Calculated properties

| Compound | Case | Theory | Remark | Zero-point-energy correction to the energy barrier from the initial state of the path [eV] |
|---|---|---|---|---|
| otherwise clean Si<sub>0.5</sub>Ge<sub>0.5</sub>(001)-(2×1) coherently strained to Si (−2.0% strain) | reaction SiH2CH3* → SiH(CH3)* + H* (decomposition of an adsorbed fragment; the group's H moves to a surface Si atom that is three or more bonds from its site, and its Si atom bonds to a surface Ge atom that is two bonds from its site) at the two atoms of one dimer (Si-SiH2CH3 and Si-H), 2.36 nm² cell | r2SCAN+rVV10 | a structure isn't fully relaxed; one random arrangement of the alloy | -0.11 |